{"formula": "monoclinic La₃AgO₆", "sg": "P2/m, No. 10", "xc": "PBEsol", "remark": "doubtful", "CBM effective mass [mₑ]": 1.79}
{"formula": "monoclinic Cs₂SnHg₂Te₄", "sg": "C2/m, No. 12", "xc": "r2SCAN+rVV10", "remark": "doubtful", "CBM effective mass [mₑ]": 0.51}